Simulation summary

Crystal, Space group, Method, Result
Rh₂PdInB, P4/mmm, r2SCAN meta-GGA, number of electrons in occupied 4d states per Rh atom 8.3; E_F-referenced center of mass of the occupied Rh 4d partial DOS -2.55 eV; number of electrons in occupied 4d states per Pd atom 9.2; E_F-referenced center of mass of the occupied Pd 4d partial DOS -3.63 eV; number of electrons in occupied 5s states per In atom 1.1; E_F-referenced center of mass of the occupied In 5s partial DOS -6.35 eV
La₃Cu₄Sn₄, Immm, r2SCAN meta-GGA, number of electrons in occupied 5d states per La atom 2.3; E_F-referenced center of mass of the occupied La 5d partial DOS -2.16 eV; number of electrons in occupied 4f states per La atom 0.2; E_F-referenced center of mass of the occupied La 4f partial DOS -1.52 eV; number of electrons in occupied 3d states per Cu atom 9.7; E_F-referenced center of mass of the occupied Cu 3d partial DOS -2.77 eV
CaMgPt₂P₂, Pmc2₁, r2SCAN meta-GGA, number of electrons in occupied 5d states per Pt atom 9.0; E_F-referenced center of mass of the occupied Pt 5d partial DOS -4.19 eV; number of electrons in occupied 3p states per P atom 4.2; E_F-referenced center of mass of the occupied P 3p partial DOS -4.07 eV
Cd(OH)₂, Cm, r2SCAN meta-GGA, number of electrons in occupied 4d states per Cd atom 10; occupied Cd 4d band center relative to the valence band maximum -5.97 eV; number of electrons in occupied 2p states per O atom 5.2; occupied O 2p band center relative to the valence band maximum -2.68 eV; number of electrons in occupied 1s states per H atom 0.3; occupied H 1s band center relative to the valence band maximum -5.30 eV
TiRhPtSn, I4̄m2, r2SCAN meta-GGA, number of electrons in occupied 5s states per Sn atom 1.3; E_F-referenced center of mass of the occupied Sn 5s partial DOS -9.15 eV; number of electrons in occupied 5p states per Sn atom 2.9; E_F-referenced center of mass of the occupied Sn 5p partial DOS -4.59 eV
NiAl14, P42/mnm, r2SCAN meta-GGA, number of electrons in occupied 3d states per Ni atom 8.9; E_F-referenced center of mass of the occupied Ni 3d partial DOS -2.42 eV; number of electrons in occupied 3p states per Al atom 2.1; E_F-referenced center of mass of the occupied Al 3p partial DOS -4.52 eV
Sr₂Pt₂O₇, Fd3̄m, r2SCAN meta-GGA, number of electrons in occupied 5d states per Pt atom 7.4; E_F-referenced center of mass of the occupied Pt 5d partial DOS -4.22 eV; number of electrons in occupied 2p states per O atom 4.9; E_F-referenced center of mass of the occupied O 2p partial DOS -2.82 eV
SrLaAgS₃, Pnma, r2SCAN+rVV10, number of electrons in occupied 4d states per Ag atom 9.8; occupied Ag 4d band center relative to the valence band maximum -3.67 eV; number of electrons in occupied 5d states per La atom 1.9; number of electrons in occupied 4f states per La atom 0.2; occupied La 4f band center relative to the valence band maximum -1.23 eV; number of electrons in occupied 3p states per S atom 5.0
Na₅InO₄, Pmmn, r2SCAN meta-GGA, number of electrons in occupied 5s states per In atom 0.8; occupied In 5s band center relative to the valence band maximum -5.17 eV; number of electrons in occupied 5p states per In atom 0.9; occupied In 5p band center relative to the valence band maximum -1.69 eV; number of electrons in occupied 2p states per O atom 5.2; occupied O 2p band center relative to the valence band maximum -0.75 eV
La2FeN3, C2/c, r2SCAN meta-GGA, number of electrons in occupied 2p states per N atom 4.1; occupied N 2p band center relative to the valence band maximum -2.52 eV
Zr₂Ag₃In₃, Pmmm, r2SCAN meta-GGA, number of electrons in occupied 5p states per In atom 2.3; E_F-referenced center of mass of the occupied In 5p partial DOS -2.73 eV
FrAgCu2Cl4, I222, r2SCAN+rVV10, number of electrons in occupied 4d states per Ag atom 9.9; occupied Ag 4d band center relative to the valence band maximum -2.61 eV; number of electrons in occupied 3d states per Cu atom 9.7; occupied Cu 3d band center relative to the valence band maximum -1.14 eV; number of electrons in occupied 3p states per Cl atom 5.6; occupied Cl 3p band center relative to the valence band maximum -3.68 eV
Pb2CmSbO6, C2/c, r2SCAN meta-GGA, per-atom curium 5f orbital population (occupied states) 7.1; centre of the filled Cm 5f band with respect to the valence band maximum -0.87 eV; number of electrons in occupied 5s states per Sb atom 0.7; occupied Sb 5s band center relative to the valence band maximum -8.19 eV; number of electrons in occupied 5p states per Sb atom 1.1; occupied Sb 5p band center relative to the valence band maximum -4.92 eV
Li2FeV(P2O7)2, P1, r2SCAN+U, number of electrons in occupied 3d states per Fe atom 5.6; occupied Fe 3d band center relative to the valence band maximum -7.23 eV; number of electrons in occupied 3d states per V atom 3.0; occupied V 3d band center relative to the valence band maximum -2.18 eV; number of electrons in occupied 3p states per P atom 1.1; occupied P 3p band center relative to the valence band maximum -6.86 eV
CaLaNi2Ge4, Amm2, r2SCAN meta-GGA, number of electrons in occupied 5d states per La atom 2.3; E_F-referenced center of mass of the occupied La 5d partial DOS -2.78 eV; number of electrons in occupied 4f states per La atom 0.2; E_F-referenced center of mass of the occupied La 4f partial DOS -1.83 eV; number of electrons in occupied 3d states per Ni atom 8.9; E_F-referenced center of mass of the occupied Ni 3d partial DOS -2.17 eV
Fe₃(PO₄)₂·8H₂O, C2/m, r2SCAN+U+rVV10, number of electrons in occupied 2p states per O atom 5.1; occupied O 2p band center relative to the valence band maximum -5.41 eV